First-principles data

We ran rev-vdW-DF2//r²SCAN+rVV10 on H2 adsorbed on amorphous HfO2 with 6.7 OH per nm², carrying the product of Ru(chd)(CO)3 → Ru(chd)(CO)2* + CO (1.19 nm² cell) (remark: not checked against measurements; one patch of a glass that a learned potential made) and found that its ΔE_ads for the molecularly adsorbed state (negative = stable) is -0.09 eV. We ran rev-vdW-DF2//r²SCAN+rVV10 on bis(1-dimethylamino-2-propoxo)copper adsorbed on clean (0001) surface of ruthenium (1.57 nm² supercell) (remark: this method missed its lab check on desorption; the adsorbed molecule has a nearly broken bond) and found that its ΔE_ads for the molecularly adsorbed state (negative = stable) is -4.08 eV.